## C1 Sb2 Ti6(111) surface (Fm-3m, cubic), 14.3 Å thick film
HSE06 results
WF: 4.1 eV

## B4 Nb3 Ti1 (Pmm2, orthorhombic), C substitutional on B ($\mathrm{C_{B}}$) (site 4 of 4), 1 out of 16
PET-OMat-S (machine-learned potential) results
energy of substitution: 1.1 eV

## Au5 Sc1(10-10) surface (P-62m, hexagonal), 8.6 Å thick film
PBEsol results
WF: 4.8 eV

## Ga3 Ge1 Ni4 (R3, rhombohedral), neutral Ge on the Ni site ($\mathrm{Ge_{Ni}}$) (next to 6 Ga, 1 Ge and 6 Ni), 32-atom host supercell
r2SCAN results
D(E) averaged from about 0.4 eV below to about 0.4 eV above E$_{F}$: 0.328 states/eV per atom

## InAl7P5As3 (Cm), neutral Al vacancy (site 7 of 7), 32-atom cell
optPBE-vdW results
M$_{tot}$ per cell: 1.002 μB

## Au1 Pd3(100) surface (I4/mmm, tetragonal), 5.9 Å thick film
v2-sregTM results
WF: 5.2 eV

## C1 Ge2 Si3(11-20) surface (P3m1, trigonal), 3.6 Å thick film
rev-vdW-DF2 results
theoretical lowest direct band-gap energy E$_{dir}$: 0.753 eV

## AgSn2Sb3 (Cc), neutral Ag-on-Sn antisite (site 2 of 2), 36-atom cell, from the pure elements
HSE06 results
remark: doubtful: it includes the strain energy of another functional's geometry
E$_{form}$: 1.1 eV

## stannite Cu$_{2}$HgSnSe$_{4}$ (I-42m, tetragonal), Be substitutional on Sn ($\mathrm{Be_{Sn}}$), 1 out of 4
LDA results
M$_{tot}$ per cell: 0.001 μB
largest single-site spin moment (m$_{max}$): 0.000 μB

## Co1 Fe3(100) surface (P4/nmm, tetragonal), 8.4 Å thick film
r2SCAN results
net spin moment: 2.6 μB per atom

## O9 Ru1 Sr3 Zr2 (P4/mmm, tetragonal), Y substitutional on Sr ($\mathrm{Y_{Sr}}$) (site 1 of 2), 1 out of 6
HSE06 results
remark: doubtful
M$_{tot}$ per cell: 3 μB

## ordered Mg$_{0.25}$Cd$_{0.375}$Zn$_{0.375}$S (Pm, monoclinic), neutral Zn on the Cd site ($\mathrm{Zn_{Cd}}$) (site 1 of 3), relative to the pure elements, supercell of 32 atoms
LDA results
remark: doubtful: it includes the strain energy of another functional's geometry
E$_{form}$: -0.3 eV